monoclinic SnGa6Cu3Ca3Si2 [C2, monoclinic]
functional: PET-OMAD-S (machine-learned potential)
bulk modulus B: 67 GPa

orthorhombic AuNiAg2 [Cmmm, orthorhombic]
functional: DFT-PBEsol
bulk modulus B: 153 GPa

orthorhombic GaMn2ZrHf3Sb2 [Amm2, orthorhombic]
functional: PET-OMat-S (machine-learned potential)
remark: not the ground state
bulk modulus B: 93 GPa

trigonal Zn5CdSe4Te2 [P31m, trigonal]
functional: DFT-PBEsol
bulk modulus B: 57 GPa

RbAg2Cl3 [Immm]
functional: MACE-MPA-0+D3(BJ) (machine-learned potential)
bulk modulus B: 25 GPa

HfSnSe4 [P-1]
functional: rVV10
remark: doubtful: it relaxed to a cell whose proportions differ from the given one's by over 8%
bulk modulus B: 34 GPa

hexagonal Sr3Na3As2Sb [P-62m, hexagonal]
functional: MACE-MPA-0+D3(BJ) (machine-learned potential)
bulk modulus B: 40 GPa

Pt2Pd3Cu [P4/mmm]
functional: EAM (force field)
bulk modulus B: 200 GPa

tetragonal Zn5AgSc4 [P4/mmm, tetragonal]
functional: DFT-PBEsol
bulk modulus B: 88 GPa

Ni15In4Sn [P4/mmm]
functional: DFT-r2SCAN
remark: doubtful
bulk modulus B: 175 GPa

cubic Pd5O8 [F-43m, cubic]
functional: DFT-r2SCAN
bulk modulus B: 131 GPa

hexagonal SnTi4C2Se [P-6m2, hexagonal]
functional: DFT-PBEsol
bulk modulus B: 158 GPa

orthorhombic Cu2LiCsBr4 [I222, orthorhombic]
functional: MACE-MPA-0+D3(BJ) (machine-learned potential)
bulk modulus B: 12 GPa

tetragonal PdCoZr4 [P4/mcc, tetragonal]
functional: PET-OMat-S (machine-learned potential)
bulk modulus B: 115 GPa

monoclinic Y5TeSe5 [C2/m, monoclinic]
functional: DFT-PBEsol
bulk modulus B: 65 GPa

orthorhombic SnLi2K2Te4 [Fmm2, orthorhombic]
functional: DFT-PBEsol
bulk modulus B: 18 GPa

CaPdAg [Imma]
functional: DFT-r2SCAN
bulk modulus B: 83 GPa

monoclinic Al5InSb2As4 [Pm, monoclinic]
functional: PET-MAD-S 1.6 (machine-learned potential)
bulk modulus B: 59 GPa

hexagonal ZrSe [P63/mmc, hexagonal]
functional: PET-OMat-S (machine-learned potential)
bulk modulus B: 122 GPa

triclinic Ga2ZnS2Se2 [P1, triclinic]
functional: DFT-PBEsol
bulk modulus B: 46 GPa

Cu4P4As3N5 [P1]
functional: PET-MAD-S 1.6 (machine-learned potential)
bulk modulus B: 100 GPa

monoclinic PdZn3Ir4La4 [P2/m, monoclinic]
functional: PET-OMAD-S (machine-learned potential)
bulk modulus B: 127 GPa

triclinic Pt4Se3S [P-1, triclinic]
functional: PET-OMat-S (machine-learned potential)
bulk modulus B: 123 GPa

rhombohedral In2Cd3O6 [R3m, rhombohedral]
functional: DFT-PBEsol
bulk modulus B: 126 GPa

orthorhombic Cd3MgTe2Se2 [Cmm2, orthorhombic]
functional: DFT-HSE06
bulk modulus B: 44 GPa

orthorhombic FeMoV2 [Pmma, orthorhombic]
functional: PET-OMat-S (machine-learned potential)
bulk modulus B: 204 GPa

tetragonal Sn3In5Cu4 [I-42m, tetragonal]
functional: MACE-MPA-0 (machine-learned potential)
bulk modulus B: 57 GPa

PtTeSe3S [P1]
functional: rVV10
bulk modulus B: 37 GPa

monoclinic GaIn2P2As [Cm, monoclinic]
functional: PET-OMAD-S+D3(BJ) (machine-learned potential)
bulk modulus B: 69 GPa

tetragonal Pd3NiSi4 [I4mm, tetragonal]
functional: DFT-r2SCAN
bulk modulus B: 167 GPa

tetragonal ZnCoFeTi3 [I4/mmm, tetragonal]
functional: PET-OMat-S (machine-learned potential)
bulk modulus B: 138 GPa

trigonal Mg2B [P-3m1, trigonal]
functional: DFT-PBEsol
bulk modulus B: 66 GPa